Simulation summary

According to GGA-PBEsol, adsorbed atomic N on the (111) surface of copper [Fm-3m] (unreconstructed, with the A step (close-packed, with a square microfacet), on the vicinal (557) surface with terraces 12.4 Å wide, one N per 7.6 Å of step, with N at the step, in an fcc hollow, bonded to 1 Cu of the step's edge and 2 Cu of the terrace) has a height above the unrelaxed step edge of 0.96 Å, an offset from the unrelaxed step edge towards the lower terrace of -1.34 Å and a shortest N-Cu distance of 1.81 Å.